DFT results

crystal; symmetry; method; electronic band gap at the PBE0 level [eV]
double perovskite LuSr2SbO6; #14; PBE0; 6.27
trigonal MnSiF6 (manganese fluorosilicate); #149; PBE0; 7.81
AsBr3Cl14; R3; PBE0; 3.09
Cs5Cd2F9; I4/mmm; PBE0; 6.89